Calculated properties

According to PBE+D4, In2GaAlAs4 (Pmm2, #25) (-2.4% equibiaxial strain in (100), other strain components zero) has a harmonic mean of the directional hole effective masses of 0.094 m_0, an E_strain of 14.57 meV/atom and a mean in-plane normal stress in the tension-positive convention of -3.982 GPa.

According to MACE-MPA-0 (machine-learned potential), In2CS (P3m1, #156) has an elastic modulus C44 of 9.48 GPa, an isotropic Poisson ratio (VRH) of 0.308, a longitudinal acoustic velocity (polycrystalline average) of 3.488 km/s, a shear sound speed (polycrystalline) of 1.836 km/s and an elastic Debye temperature θ_D of 221.6 K.